Simulation summary

PBEsol run on MgZnSe2 in R3m finished: low-frequency dielectric constant = 8.8
r2SCAN run on Fr2KInH2F4 in I4/mmm, on the lattice of Fr2KBiH2F4 finished: mean nearest-neighbour distance = 2.374 Å, mean bond length between the In site and its 6 nearest neighbours = 2.085 Å
HSEsol run on GdIr2Si2 in I4/mmm finished: calculated band gap Eg = 0.00 eV
PET-OMat-S+D3(BJ) (machine-learned potential) run on Hg2SbI2 in P-1 finished: G_Hill = 7.23 GPa, E_Hill = 18.85 GPa, Poisson's ratio (Hill) = 0.303